{"compound": "a-InGaZnO4 at a low density of 5.24 g/cm³", "system": "Zn atom (neighbours O at 1.92, 1.92, 1.97 and 2.07 Å; nearest metal Zn at 2.92 Å), defect-free, quenched sample 5", "method": "HSE06 ΔSCF on r2SCAN geometries", "remark": "not checked against measurements; a learned potential made the glass", "Zn 2p core-level binding energy shift relative to the Zn average in the defect-free film [eV]": -0.26}